Task: estimate the HISS result for Se substituted for the threefold N of a dangling bond backed by two Si and one Ga, near the interface of Si₃N₄ with the polar faces of Al₀.₂₅Ga₀.₇₅N (1.4 Å inside a-Si₃N₄, from interface 1, the metal face (0001) of Al₀.₂₅Ga₀.₇₅N against Si₃N₄) (remark: one site in one model; a metastable level in HSE06; the carrier is trapped on other atoms nearby; the same calculation in HSE06 missed its lab check).
Answer: defect transition level (+1/0) above EV of Al₀.₂₅Ga₀.₇₅N 1.01 eV

Q: What does HISS give for near-interface V_Al, SiO₂ on the polar faces of Al₀.₂₅Ga₀.₇₅N (0.6 Å into the Al0.25Ga0.75N from interface 1, the metal face, (0001), of Al0.25Ga0.75N against SiO2, at a site bonded to 3 N + 1 O) (remark: one site in one model; a metastable level in HSE06; includes a wider rearrangement of the stack; a broken-symmetry spin state; the same calculation in HSE06 missed its lab check)?
A: The defect transition level (+1/0) above EV of Al₀.₂₅Ga₀.₇₅N is 2.00 eV.